{"formula": "hydroxylated monoclinic HfO2(-111), with 2.3 terminal OH and 2.3 bridging OH per nm²", "case": "reaction O-H* + O-Hf(NMe2)3* → (O)2Hf(NMe2)2* + HNMe2 (later ligand exchange; following O-H* + Hf(NMe2)4 → O-Hf(NMe2)3* + HNMe2; the grafted Hf is bonded to two O of the surface), 1.31 nm² cell", "xc": "transition-state theory on r2SCAN+rVV10", "remark": "this method missed its lab check on barriers; the products lie above the transition state", "decadic logarithm of the kinetic constant for passing over the barrier, k in s⁻¹, at 100 °C": -3.3, "decadic logarithm of the kinetic constant for passing over the barrier, k in s⁻¹, at 200 °C": 0.2, "decadic logarithm of the kinetic constant for passing over the barrier, k in s⁻¹, at 300 °C": 2.5, "decadic logarithm of the kinetic constant for passing over the barrier, k in s⁻¹, at 400 °C": 4.1}
{"formula": "a free-standing (110) film of 8 cation layers cut from monoclinic (P21/c) Hf0.5Zr0.5O2", "case": "Hf and Zr in alternate planes, with 3 × (O replaced by 2 F) on each face per 38 Å² cell", "xc": "PBEsol on r2SCAN+rVV10 geometries", "remark": "not checked against measurements", "surface energy per unit area (mean of both faces, relative to the crystal and free HF and H2O at 0 K) [J m-2]": -0.67, "E − E_ref (ref.: bulk monoclinic P21/c with isolated HF and H₂O at 0 K) [meV per cation]": -200.2, "energy of the parent bulk crystal relative to the bulk monoclinic (P21/c) phase [meV per cation]": 0.1, "E(products) − E(reactants) per O replaced by 2 F when the clean slab reacts with HF and liberates H₂O [eV]": -1.687, "magnitude of the vacuum-level offset between the two faces [eV]": 0.16}
{"formula": "cesium–iridium neutral-atom pair in isolation", "case": "lowest electronic state found, relative to the separated-atom limit", "xc": "scalar-relativistic PBE0", "remark": "not checked against measurements", "E_int at R = 0.9 Å [eV]": 533.4, "E_int at R = 1 Å [eV]": 335.6, "E_int at R = 1.1 Å [eV]": 211.5}
{"formula": "single Br-for-Ti substitution 4.2 Å under the Al-terminated (110) face of γ-phase TiAl", "case": "Miller indices refer to the four-atom cell", "xc": "RPBE on rescaled rev-vdW-DF2 geometries", "remark": "the same calculation in rev-vdW-DF2 missed its lab check on pure metals", "incorporation energy of Br in place of Ti (Br supplied by gaseous HBr minus ½ H₂, displaced atom going to crystalline Ti) [eV]": 2.89}
{"formula": "pristine Mo(110)", "case": "C atom (bonded to 3 H and N, and to Mo of the surface) of intact adsorbed Ta(NMe2)5, adsorbed at an areal density of 0.89/nm²", "xc": "RPBE ΔSCF on r2SCAN+rVV10 geometries", "remark": "not checked against measurements; partly dissociated, with a bond stretched by over 18%; at best metastable, as a reacted form is lower", "C 1s core-level shift with respect to C bound to 3 H and N in gaseous PDMAT after adding the adsorbate-free surface's work function [eV]": -0.73}
{"formula": "gas-phase dissociative ionization e⁻ + Nb(NtBu)H → NbH⁺ + NtBu + 2 e⁻", "xc": "PBE0-D3(BJ)//ωB97X-D3(BJ)", "remark": "not checked against measurements", "thermodynamic threshold energy at 0 K [eV]": 12.37}
{"formula": "amorphous In-Ga-Zn oxide (In:Ga:Zn = 5:1:3)", "case": "O atom (neighbours Zn at 1.98 Å (which has 4 O), In at 2.08 Å (5 O), In at 2.12 Å (5 O)), defect-free, quenched sample 4, 1 eV broadening, energy scale calibrated to ZnO's measured peak", "xc": "r2SCAN with half a core hole", "remark": "not checked against measurements; a learned potential made the glass", "O K-edge XAS peak cross-section (1st of 4 peaks) [Mb]": 0.88, "absolute height of the 2nd of 4 peaks in the oxygen K-edge absorption spectrum [Mb]": 0.96, "peak absorption cross section σ_peak at the oxygen K edge (3rd peak out of 4) [Mb]": 0.81, "peak absorption cross section σ_peak at the oxygen K edge (4th peak out of 4) [Mb]": 0.47}
{"formula": "2H-tungsten diselenide", "case": "hydrogen replacing selenium", "xc": "DD-RSH-CAM", "remark": "this method missed its lab check on levels", "full width at half maximum of the emission band at 300 K for hole capture at charge -1 [eV]": 0.16}